Computed values

According to hybrid DFT (HSE06), the (11-20) surface of InAl3BAs5 in R3m (3.9 Å film) has an electron affinity of 3.60 eV.